Calculated properties

Task: estimate the HSE result for silver replacing strontium in cubic STO in Pm-3m, #221 (μ_i = μ_i(pure element) for every species) (remark: not checked against measurements).
Answer: defect formation enthalpy with the Fermi energy at midgap 6.86 eV, equilibrium charge state for a mid-gap Fermi level -1 e, defect formation energy ΔH_D,q (q = +3, E_F = E_V) 5.91 eV and defect formation energy ΔH_D,q (q = -1, E_F = E_V) 8.52 eV

Q: What does rev-vdW-DF2 with HSE06 band edges give for palladium replacing zinc in ordered inverse spinel zinc orthostannate in P4_122, #91 (site 4a, first shell 6 × O at 2.13 Å on average, μ_i = μ_i(elemental)) (remark: not checked against measurements)?
A: The defect formation enthalpy with the Fermi energy at midgap is 2.04 eV and the equilibrium charge state for a mid-gap Fermi level is 2 e.

Q: What does r2SCAN+rVV10 with HSE06 band edges give for K on Al's site in GaAlSb2 in P-4m2 (an ordered alloy, with the pure elements as reservoirs) (remark: not converged with the cell's size; not checked against measurements)?
A: The defect formation enthalpy with the Fermi energy at midgap is 2.56 eV and the equilibrium charge state for a mid-gap Fermi level is -2 e.

Q: What does rev-vdW-DF2 with HSE06 band edges give for fluorine replacing tellurium in zinc-blende cadmium telluride (μ_i = μ_i(pure element) for every species) (remark: not checked against measurements)?
A: The defect formation enthalpy with the Fermi energy at midgap is -1.51 eV and the equilibrium charge state for a mid-gap Fermi level is 1 e.

Q: What does HSE give for fluorine in an interstitial position in luzonite AlGa3As4 (ordered alloy, chemical potentials referenced to the elemental phases) (remark: a lower state may be missing; not checked against measurements)?
A: The defect formation enthalpy with the Fermi energy at midgap is -2.51 eV, the equilibrium charge state for a mid-gap Fermi level is -1 e, the defect formation energy ΔH_D,q (q = +1, E_F = E_V) is -2.19 eV and the defect formation energy ΔH_D,q (q = -1, E_F = E_V) is -1.68 eV.

Q: What does r2SCAN with HSE06 band edges give for gadolinium replacing aluminum in Al7ScN8 in Cm, #8 (atomically ordered alloy, substitution at the 2a Wyckoff site, 4 neighbouring N atoms, average site–N distance 1.91 Å, atoms exchanged with the pure elements) (remark: not converged with the cell's size; the guest's 4f shell is frozen; not checked against measurements)?
A: The defect formation enthalpy with the Fermi energy at midgap is 1.31 eV and the equilibrium charge state for a mid-gap Fermi level is 0.00 e.

Q: What does r2SCAN with HSE06 band edges give for titanium replacing indium in Al3InP4 in P-43m, #215 (ordered alloy, chemical potentials referenced to the elemental phases) (remark: not checked against measurements)?
A: The defect formation enthalpy with the Fermi energy at midgap is 0.07 eV and the equilibrium charge state for a mid-gap Fermi level is 1 e.

Task: estimate the HSE result for phosphorus replacing lead in tetragonal perovskite PTO (μ_i = μ_i(pure element) for every species) (remark: not checked against measurements).
Answer: defect formation enthalpy with the Fermi energy at midgap 0.20 eV